Compound, Symmetry, System, Method, Remark, Result
amorphous In-Ga-Zn-O (In:Ga:Zn = 2:1:1), -, "O atom (bonded to 2 In, 1 Ga and 1 Zn; to 2 In and 1 Ga without the defect; 2.40 Å from the defect) at interstitial H (charge -1; as H on metal; nearest metals Ga at 1.8 Å, In at 2.0 Å, Zn at 2.5 Å, In at 3.1 Å and Ga at 3.2 Å)", r2SCAN, such values missed their lab check; a learned potential made the glass; usually not the lowest form at this charge, NQCC C_Q for ¹⁷O -2.94 MHz; quadrupolar asymmetry parameter η_Q 0.37
distorted cubic TaN(100) without adsorbates, -, "surface Ta atom (bonded to H and 5 N; 0.5 Å below the adsorbate-free surface's top heavy atom) beside reacted HF (split into F (on Ta) and H (on Ta)), surface coverage 0.65 nm⁻²", r2SCAN on r2SCAN+rVV10 geometries, "the thin slab distorts; the surface is metastable, as it has a lower form; other products may be lower", "ground-state q_Bader(Ta) 1.97 e; Bader charge on core-ionised Ta, counting the hole's positive charge 1.43 e"
neutral Br atom interacting with a neutral Nb atom in vacuum, -, "niobium projectile, bromine target at rest, energies in the laboratory system, classical scattering by the repulsive branch of the lowest state identified", scalar-relativistic r2SCAN, not checked against measurements, S_n(E = 216 eV) 514 eV Å²; S_n(E = 649 eV) 954 eV Å²; S_n(E = 2163 eV) 1670 eV Å²; S_n(E = 6488 eV) 2650 eV Å²
amorphous In-Ga-Zn oxide (In:Ga:Zn = 4:1:1), -, metal with a share of the trapped electrons at an O vacancy holding one H (charge -1; with two electrons trapped on metals), LAK on r2SCAN geometries, "such values missed their lab check, which had only other elements; a learned potential made the glass; most sites may ionize in a larger cell; some sites aren't minima in HSE06; some sites include a lasting rearrangement of the glass; most sites are probably less stable than at charge +1", "¹¹⁵In C_Q magnitude (mean of 13 In sites) 225 MHz; lowest absolute value of C_Q(¹¹⁵In) across 13 sites occupied by indium 116 MHz; largest ¹¹⁵In NMR quadrupolar coupling magnitude C_Q among 13 sites where the atom in question is indium 353 MHz; ¹¹⁵In C_Q magnitude std. dev. (1σ, 13 In sites) 75 MHz; mean absolute ¹¹⁵In NQCC (C_Q) for the 3 sites with 3 O in the first coordination shell 203 MHz; mean absolute ¹¹⁵In NQCC (C_Q) for the 6 sites with 4 O in the first coordination shell 267 MHz"
gas-phase oxidative addition of H2 to RhCl(PF3)2 to form RhH2Cl(PF3)2, -, -, ωB97M-V//ωB97X-D3(BJ), -, κ_Eck at 100 °C for the highest-lying TS 1; κ_Eck at 200 °C for the highest-lying TS 1; κ_Eck at 300 °C for the highest-lying TS 1; κ_Eck at 400 °C for the highest-lying TS 1
"SiClI* → SiCl* + I* step on the Si-terminated RhSi(011) slab (MnP prototype, axes b < a < c)", -, -, rev-vdW-DF2, this method missed its lab check, transition-state energy relative to the adsorbed reactant 0.36 eV
4H-silicon carbide, P63mc, "indium substituting for carbon, polytype 4H, h site of the C sublattice, defect charge -1", HSE06, "from a small supercell, whose images affect the defect strongly", on-site spring constant k_min of indium in the most compliant direction 24.3 eV/Å²; on-site force constant of In along the intermediate principal axis 25.9 eV/Å²; on-site force constant of In along the stiffest direction 25.9 eV/Å²
pristine Cu(111), -, "ordered monolayer of the phosphonic acid C10H6F17O3P (R-PO(OH)2 → RPO3* + H2, R = 1H,1H,2H,2H-perfluorodecyl)", optB88-vdW on rev-vdW-DF2 geometries, "not checked against measurements; a small difference, which magnifies errors", differential reaction energy per molecule from 2.60 to 3.04 molecules/nm² (negative = favorable) -3.0 eV; differential reaction energy per molecule from 3.04 to 3.64 molecules/nm² (negative = favorable) -2.3 eV